Q: What does rev-vdW-DF2 give for Ti(CH3)Cl2 adsorbate on the silicon-terminated (111) face of TiSi2 in the C54 structure (remark: a pose that displaces a surface atom is lower)?
A: The maximum C–H bond distance in the adsorbate is 1.12 angstrom and the maximum Ti–Cl bond distance in the adsorbate is 2.43 angstrom.

Task: estimate the rev-vdW-DF2 result for CH3Cl(ads) on NiSi2(111) with Si termination.
Answer: maximum C–H bond distance in the adsorbate 1.10 angstrom and r(C–Cl) within the adsorbate 1.80 angstrom

Q: What does rev-vdW-DF2 give for C2H6_ads on tungsten (110)?
A: The maximum C–H bond distance in the adsorbate is 1.11 angstrom and the intramolecular C–C bond length of the adsorbed species is 1.52 angstrom.